According to HISS, O_N-V_Ga in wurtzite gallium(III) nitride (space group P6₃mc) (net spin 1 μB at charge -1 and 0 μB at charge -2) (remark: such values missed their lab check) has a spectral width of the emission at T = 0 K (e⁻ capture, initial q = -1) of 0.46 eV and an emission bandwidth at 0 K for hole capture by a center of charge -2 of 0.44 eV. According to HSE, Bi_Si-Siᵢ in diamond cubic elemental silicon (net spin 1 μB at charge 0 and 0 μB at charge -1) (remark: it has rearranged away from the named sites; such values missed their lab check) has a spectral width of the emission at T = 0 K (e⁻ capture, initial q = 0) of 0.06 eV and an emission bandwidth at 0 K for hole capture by a center of charge -1 of 0.06 eV. At the HSE level, C_O-V_O in baddeleyite-type hafnium dioxide (on the O site with 4 Hf neighbours at a mean 2.20 Å and the O site with 3 Hf neighbours at a mean 2.08 Å, net spin 1 μB at charge +3 and 0 μB at charge +2, in a metastable form at charge +3) (remark: it has rearranged away from the named sites; one charge is never the lowest (negative U); the host also self-traps holes; such values missed their lab check) shows an emission bandwidth at 0 K for hole capture by a center of charge +2 of 0.47 eV. According to r²SCAN, Ga_As in zinc-blende gallium(III) arsenide (space group F4̄3m) (net spin 0 μB at charge 0 and 1 μB at charge -1) (remark: the spin is unsure; such values missed their lab check) has a spectral width of the emission at T = 0 K (e⁻ capture, initial q = 0) of 0.12 eV and an emission bandwidth at 0 K for hole capture by a center of charge -1 of 0.08 eV. At the HISS level, Na_C in diamond (carbon) (net spin 1 μB at charge -2 and 0 μB at charge -3) (remark: an unsure charge correction; such values missed their lab check) shows a spectral width of the emission at T = 0 K (e⁻ capture, initial q = -2) of 0.18 eV and an emission bandwidth at 0 K for hole capture by a center of charge -3 of 0.19 eV. At the HISS level, Hg_Al in alpha-aluminium oxide (space group R3̄c) (net spin 1 μB at charge 0 and 0 μB at charge -1) (remark: such values missed their lab check) shows a spectral width of the emission at T = 0 K (e⁻ capture, initial q = 0) of 0.61 eV and an emission bandwidth at 0 K for hole capture by a center of charge -1 of 0.56 eV. At the r²SCAN level, Co_Si in β-carborundum (net spin 4 μB at charge -1 and 3 μB at charge -2) (remark: the spin is unsure; such values missed their lab check) shows an emission bandwidth at 0 K for hole capture by a center of charge -2 of 0.33 eV. According to HISS, Oᵢ in ordered Hf₀.₅Zr₀.₅O₂ (space group Pc) (net spin 1 μB at charge -1 and 0 μB at charge -2) (remark: one charge is never the lowest (negative U); such values missed their lab check) has a spectral width of the emission at T = 0 K (e⁻ capture, initial q = -1) of 0.69 eV. According to HSE, Mg_Si-Si_N in beta-trisilicon tetranitride (on the N site with 3 Si neighbours at a mean 1.73 Å, net spin 1 μB at charge 0 and 0 μB at charge -1, in a metastable form at charge -1) (remark: such values missed their lab check) has a spectral width of the emission at T = 0 K (e⁻ capture, initial q = 0) of 0.53 eV and an emission bandwidth at 0 K for hole capture by a center of charge -1 of 0.55 eV. According to HSE, Zn_Al-V_N in wurtzite aluminium nitride (space group P6₃mc) (net spin 0 μB at charge 0 and 1 μB at charge -1) (remark: such values missed their lab check) has an emission bandwidth at 0 K for hole capture by a center of charge -1 of 0.53 eV.